Calculated properties

Formula; Symmetry; Case; experiment; Method; Remark; Result
Sc2Ge2S5; P-3m1; -; -; SCAN; -; calculated band gap 1.23 eV
NaCl-type magnesium selenide; -; Cu_i[0], 54 atoms per supercell; -; DFT-r2SCAN; -; max. displacement of host atoms 0.248 Å
tetragonal germanium(IV) oxide; -; V_Ge[0], 24-atom host supercell, O-rich regime; -; DFT-r2SCAN; doubtful; defect formation enthalpy ΔH_f 6.70 eV
alpha-quartz silicon(IV) oxide (0001); P3221; 7.3 Å thick film; SiO2 (phase not stated): electron affinity 0.9 eV; DFT-PBEsol; -; electron affinity 4.91 eV
monoclinic ZrTiSiGe (001); P21/m; 13.6 Å thick film; -; DFT-PBEsol; -; density of states within about 0.2 eV of the Fermi energy 0.700 states/eV per atom
rock-salt NaCl; Fm-3m; (110) surface, 18.1 Å film; NaCl (Fm-3m): electron affinity 0.5 eV; PBE0@PBE; -; electron affinity 1.33 eV
NaBi; -; (110)-oriented film, thickness ≈ 14 Å, indexed as {100} in the underlying cubic cell; -; DFT-PBEsol; -; density of states within about 0.2 eV of the Fermi energy 0.452 states/eV per atom
Hf2ZrS4Se2; C2/m; neutral Se-on-Hf antisite, 27-atom cell, from the pure elements; -; PBE+D3(BJ); -; defect formation enthalpy ΔH_f 5.23 eV
rhombohedral InGaMgO4; R3m; Sn_In, 1 in every 4 substituted; -; r²SCAN+rVV10; -; "calculated widest band gap in the vicinity of the Fermi level 2.407 eV; calculated HOMO-LUMO gap 0.000 eV"
FeCo3; Pmmm; (110) surface, 8.0 Å film; -; DFT-PBEsol; -; work function Φ 5.17 eV
In3Al3SbP2As3; P31m; -; -; DFT-PBEsol; -; "calculated Vickers hardness (empirical relation) 4.741 GPa; longitudinal sound velocity v_l (polycrystalline) 4.832 km s⁻¹; polycrystalline shear wave velocity 2.628 km s⁻¹; Θ_D (elastic) 297.0 K"
β-brass (CuZn); -; (110)-oriented surface, 6.3 Å thick film; -; PBEsol+D3(BJ); -; work function Φ 4.72 eV
tetragonal YInN2; P4/mmm; -; -; DFT-PBE; -; V/N 14.2 Å^3/atom
monoclinic Ge2Si7C3; Cm; V_Si[0] (site 7 of 7), 36-atom supercell, referenced to the pure elements; -; MACE-MPA-0 (machine-learned potential); -; defect formation enthalpy ΔH_f 2.66 eV
orthorhombic CoNiAl2; Pmma; -; -; MEAM (force field); without LO-TO splitting; top zone-centre optical mode 413 cm⁻¹
Ag2Tl2AsCl; Pmn21; (100) surface, 9.2 Å film; -; DFT-PBEsol; -; ionization potential (IP) 4.35 eV
Al2O3; -; (0001) film, about 9 Å thick; -; DFT-HSE06; -; electron affinity 1.44 eV
trigonal Mn9Cu3CN2; P-3m1; -; -; DFT-PBEsol; -; enthalpy of formation -0.10 eV atom⁻¹
3C-SiC; F-43m; (110) surface, 9.3 Å film, hydrogen-capped; -; PBE0@PBE; -; electron affinity 2.47 eV
monoclinic WMoS3Se; Cm; two-dimensional crystal, 1L nanosheet; -; PBE+D3(BJ); doubtful; ionization potential (IP) 5.42 eV
orthorhombic ordered NbAs0.5P0.5 (010); Imm2; 3.4 Å thick film; -; DFT-PBE; -; ionization potential (IP) 4.86 eV
Ge2C3Si3; P3m1; -; -; SevenNet-0 (machine-learned potential); doubtful: the cell and its end members may not have kept one structure; Ge5Si3–C5Si3 mixing energy (P3m1 endmembers as reference) 51.48 meV/atom
CoPd3; Pm-3m; (111) surface, 8.9 Å film; -; AM05; -; "spin polarisation near the Fermi level -73.64 %; maximum spin magnetic moment on a single atom 2.147 μB"
trigonal W3MoSe6Te2; P3m1; Cl_Te (site 2 of 2), 1 in every 8 substituted; -; r²SCAN+rVV10; doubtful: it includes the strain energy of another functional's geometry; ΔE_sub -0.22 eV
monoclinic zirconium trialuminide; C2/m; -; -; AM05; -; density of states within about 0.4 eV of the Fermi energy 0.265 states/eV per atom
O3-NaCoO2; R-3m; (11-20) surface, 5.9 Å film; -; DFT-PBE; -; "⟨d_NN⟩ 1.986 Å; slab thickness between the outermost nuclei 5.021 Å; shortest interatomic contact 1.844 Å"
tetragonal V2FePd (110); P4/mmm; 7.6 Å thick film; -; DFT-PBEsol; doubtful; work function Φ 4.57 eV
rock-salt calcium monoselenide; Fm-3m; -; smallest direct gap 4.9 eV (NaCl type, single crystal, 2 K, direct gap at X point); HSE06@PBE; -; calculated direct gap E_g,dir 4.173 eV
orthorhombic TiCu; Pnma; -; -; EAM (force field); doubtful: it relaxed to a cell whose proportions differ from the given one's by over 8%; wavenumber of the lowest-lying optical phonon at the Brillouin zone centre (negative if imaginary) 81.00 cm⁻¹
Al5NP4; Imm2; (100) surface, 7.5 Å film; -; HSE06@PBE; -; calculated direct gap E_g,dir 2.349 eV
monoclinic Ca2HfZrTe6; P21/c; -; -; DFT-r2SCAN; -; calculated band gap 0.37 eV
tetragonal YOCl; P4/nmm; -; -; HSE06@PBE; -; "calculated widest band gap in the vicinity of the Fermi level 6.705 eV; calculated HOMO-LUMO gap 6.705 eV"